* CrPb3SeTe3 (#160): AM05 net magnetization 0.50 Bohr magnetons per atom
* AgAlCdMnO4 (#82): PBEsol+U net magnetization 0.63 Bohr magnetons per atom
* Cl6MoNa (#148), +1% uniaxial strain along [0001]: SCAN net magnetization 0.12 Bohr magnetons per atom
* MnAl (Pm-3m), +2% biaxial strain in the (111) plane: r²SCAN net magnetization 1.68 Bohr magnetons per atom